Calculated properties

Within PBEsol, V2YLaO8 (space group I-4m2, no. 119) (remark: doubtful) is found to have a hole mass (harmonic mean over directions) of 1.510 m_e.
Within r2SCAN, Sc2In3AlN6 (space group C2/m) is found to have a formation energy of -0.87 eV/atom.
Within SCAN, a BaClBr(100) slab (space group P4/nmm, no. 129) (film 7.4 angstroms in thickness) is found to have a calculated smallest direct gap of 5.303 eV.
Within AM05, NaMo3S3 (space group P63/m) is found to have a calculated gap between filled and empty levels of 0.000 eV.